Simulation summary

| compound | symmetry | system | method | remark | substitution energy [eV] |
|---|---|---|---|---|---|
| Ag5Al3 | R3m | cadmium substitutional on silver (site 4 of 5), 1 in 20 | DFT-PBEsol | doubtful | 0.02 |